We ran HSE06, on the structure from r2SCAN+D4, of the electrons alone, at long wavelengths on germanium telluride (space group Cmc2₁) and found that its birefringence Δn calculated with HSE06 is 1.583 and its refractive index from the HSE06 hybrid functional is 5.394. As measured, GeTe (R3m) has a refractive index of 6. When GdAu3O6 (space group P63/mmc) is calculated with HSE06, on the structure from r2SCAN, of the electrons alone, at long wavelengths, the birefringence Δn calculated with HSE06 is 0.426 and the refractive index from the HSE06 hybrid functional is 2.198. When calcium metatantalate (space group Pbcn) is calculated with HSE06, on the structure from r2SCAN, of the electrons alone, at long wavelengths, the birefringence Δn calculated with HSE06 is 0.084 and the refractive index from the HSE06 hybrid functional is 1.961. When La₂Ti₄O₁₁ (space group P2₁) is calculated with HSE06, on the structure from r2SCAN, of the electrons alone, at long wavelengths, the birefringence Δn calculated with HSE06 is 0.120 and the refractive index from the HSE06 hybrid functional is 2.347.